PET-OMAD-S+D3(BJ) (machine-learned potential) predicts that In2AsSb in P-4m2 (-2.25% biaxial strain in the (100) plane, other dimensions held) has a strain energy Es of 12.34 meV per atom and a mean in-plane stress σ∥ (positive = tensile) of -3.022 GPa.
DFT-r2SCAN predicts that AgInPt6 in P4/mmm, No. 123 (-2% (110) biaxial strain) has an a-axis lattice constant of 4.027 angstrom, a lattice constant c of 7.792 angstrom, a D_calc of 18.33 g/cm^3, an average distance from each atom to its closest neighbor of 2.777 angstrom, a distance from silver to the closest atom in its first coordination shell of 2.777 angstrom and a maximum first-shell bond length around silver of 2.917 angstrom.